{"compound": "S substituting for Si at the coincidence interface of Si-terminated NiSi2(111) with N-terminated TiN(111)", "system": "substituting for Si 3.1 Å from the interface plane, one solute atom per 0.88 nm², matched at 7:12 surface cells, rotated by 10.9°, TiN strained by -2.8% and -2.8%", "method": "DFT (r2SCAN)", "remark": "not checked against measurements; an idealized interface, with no sites tried inside the TiN", "segregation energy from a substitutional site in bulk NiSi2 (negative if bound) [eV]": -1.04}
{"compound": "manganese substituting for silicon at the Σ5 (310)[001] symmetric tilt grain boundary in fluorite NiSi2", "system": "Si substitutional site, 2.1 Å off the boundary plane, 1 solute/0.92 nm²", "method": "DFT (r2SCAN)", "remark": "not checked against measurements", "segregation energy from a substitutional site in bulk NiSi2 (negative if bound) [eV]": 0.45}